Formula	Symmetry	System	Method	Remark	Result	expt.
Sc2WMo	P4mm	-	PBEsol	-	lowest ω_opt(Γ) (< 0 if imaginary) 123.5 cm-1; ab-plane electron-phonon resistivity at 300 K 14.28 μΩ·cm; phonon resistivity ρph parallel to c at T = 300 K 31.28 μΩ·cm; electron-phonon coupling strength λ 0.224; 300 K electron mean free path 8.569 nm	-
hexagonal Mn3N	P-6m2	-	LDA	-	lowest ω_opt(Γ) (< 0 if imaginary) 199.7 cm-1	-
trigonal Cu2TiAs2	P-3m1	on the lattice of Cu2HfAs2	MACE-MPA-0 (machine-learned potential)	-	lowest ω_opt(Γ) (< 0 if imaginary) 66.95 cm-1	-
tetragonal TiWSi	P4/nmm	on the lattice of TiVSi	HISS	-	lowest ω_opt(Γ) (< 0 if imaginary) 157.9 cm-1	-
tetragonal MgAg2SnS4	P-42m	-2% biaxial strain in the (001) plane	r²SCAN	-	lowest ω_opt(Γ) (< 0 if imaginary) 32.10 cm-1	-
tetragonal SnHg4Se5	I-4	-	r²SCAN	-	lowest ω_opt(Γ) (< 0 if imaginary) 13.11 cm-1	-
trigonal Nb2CuCS2	P3m1	at 2.5 GPa	SevenNet-0 (machine-learned potential)	-	lowest ω_opt(Γ) (< 0 if imaginary) 75.50 cm-1	-
trigonal WSi5C6	P3m1	-	r²SCAN	-	lowest ω_opt(Γ) (< 0 if imaginary) 82.32 cm-1	-
trigonal InAl5P4Bi2	P3m1	-	r²SCAN	-	lowest ω_opt(Γ) (< 0 if imaginary) 17.45 cm-1	-
rhombohedral InS (indium(II) sulfide)	R-3m	+3% shear strain between [11-20] and [0001]	r2SCAN+D3(BJ)	-	lowest ω_opt(Γ) (< 0 if imaginary) 47.17 cm-1	-
monoclinic Li4Zr2Se3S3	Cm	-	PBEsol	-	lowest ω_opt(Γ) (< 0 if imaginary) 47.64 cm-1	-
monoclinic Cu2HgSnS2Se2	C2	-	SevenNet-l3i5 (machine-learned potential)	-	lowest ω_opt(Γ) (< 0 if imaginary) 38.31 cm-1	-
rhombohedral ordered Cd0.6Hg0.4S	R3m	-	r²SCAN	-	lowest ω_opt(Γ) (< 0 if imaginary) 19.89 cm-1	-
monoclinic Ti2MoSi2	C2/m	-	PBEsol	-	lowest ω_opt(Γ) (< 0 if imaginary) 38.02 cm-1	-
tetragonal CaLa2Ga3	P4/mmm	+2.4% uniaxial strain along [001]	HSE06	-	lowest ω_opt(Γ) (< 0 if imaginary) 59.71 cm-1	-
tetragonal LaFe2In2B	P4/mmm	-	PBEsol	-	lowest ω_opt(Γ) (< 0 if imaginary) 83.25 cm-1	-
cubic ordered Mg0.25Cd0.75O	P-43m	-1.5% uniaxial strain along [110]	r²SCAN	-	lowest ω_opt(Γ) (< 0 if imaginary) 77.66 cm-1	-
tetragonal PtZnGe4N4	P4_2/mcm	-	PBEsol	-	lowest ω_opt(Γ) (< 0 if imaginary) -92.38 cm-1; orientationally averaged electronic relative permittivity εr,∞ 5.105; static refractive index n(0) averaged over directions 2.259	-
rhombohedral FeSnF6	R-3	-	PET-OMat-S (machine-learned potential)	-	lowest ω_opt(Γ) (< 0 if imaginary) 79.65 cm-1	-
rhombohedral Sr2AuP	R-3m	-	PET-MAD-S 1.6 (machine-learned potential)	-	lowest ω_opt(Γ) (< 0 if imaginary) 54.90 cm-1; average κL at 300 K 1.263 W/mK; lattice contribution to the thermal conductivity normal to the c axis at 300 K 1.307 W/mK; lattice thermal conductivity κL along c at 300 K 1.173 W/mK; average κL at 300 K (isotopically pure) 1.263 W/mK	-
Nb2O5	C2/m	+0.8% uniaxial strain along [100]	SOGGA11	doubtful: it relaxed to a cell whose proportions differ from the given one's by over 8%	lowest ω_opt(Γ) (< 0 if imaginary) 103.4 cm-1; orientationally averaged electronic relative permittivity εr,∞ 3.953; static refractive index n(0) averaged over directions 1.988	unstrained Nb2O5 (B, C2/c): refractive index = 2.64 (at 632.8 nm)
tetragonal Au5Sn2	P4/mmm	-	MACE-MPA-0 (machine-learned potential)	-	lowest ω_opt(Γ) (< 0 if imaginary) 31.04 cm-1	-
orthorhombic TiVSi2	Immm	-	MACE-MPA-0 (machine-learned potential)	-	lowest ω_opt(Γ) (< 0 if imaginary) 107.3 cm-1	-
MgZnSSe	R3m	-1.5% biaxial strain in the (10-10) plane	r²SCAN	-	lowest ω_opt(Γ) (< 0 if imaginary) 39.98 cm-1; orientationally averaged electronic relative permittivity εr,∞ 4.926; static refractive index n(0) averaged over directions 2.220	-
monoclinic AgSO3 (silver dithionate)	P2_1/m	-	HSEsol	doubtful: this method may have relaxed the cell to another structure than the given one	lowest ω_opt(Γ) (< 0 if imaginary) -392.1 cm-1	-
wurtzite indium monophosphide	P6_3mc	-	PET-MAD-S 1.6 (machine-learned potential)	-	lowest ω_opt(Γ) (< 0 if imaginary) 54.16 cm-1; average κL at 300 K 67.29 W/mK; lattice contribution to the thermal conductivity normal to the c axis at 300 K 67.43 W/mK; lattice thermal conductivity κL along c at 300 K 67.01 W/mK; average κL at 300 K (isotopically pure) 67.81 W/mK	InP (F-43m): thermal conductivity = 67 W/(m K) (298 K); InP (zincblende, F-43m): thermal conductivity = 70 W/(m K) (298 K), thermal conductivity = 68 W/(m K) (298 K)
orthorhombic WMoPtNi	Pmmm	-	PET-OMat-S (machine-learned potential)	-	lowest ω_opt(Γ) (< 0 if imaginary) 96.01 cm-1	-
SrNiSO6	P312	-	HISS+SOC	-	lowest ω_opt(Γ) (< 0 if imaginary) 134.8 cm-1	-
2H-stannic sulfide	-	-1.6% biaxial strain in the (10-10) plane	HSE06+D3	-	lowest ω_opt(Γ) (< 0 if imaginary) 207.0 cm-1	-
Na3Sr3AsSb2	P-62m	at 6 GPa	r²SCAN	-	lowest ω_opt(Γ) (< 0 if imaginary) 100.3 cm-1; orientationally averaged electronic relative permittivity εr,∞ 7.729; static refractive index n(0) averaged over directions 2.780	-
orthorhombic GeAsSe	Pnna	+3% biaxial strain in the (001) plane, other dimensions held	PET-MAD-S 1.6+D3(BJ) (machine-learned potential)	-	lowest ω_opt(Γ) (< 0 if imaginary) 20.93 cm-1	-
tetragonal Sc2O2ClBr	P4mm	-	SOGGA	-	lowest ω_opt(Γ) (< 0 if imaginary) 51.89 cm-1; orientationally averaged electronic relative permittivity εr,∞ 4.583; static refractive index n(0) averaged over directions 2.141; birefringence (ne − no) -0.304	-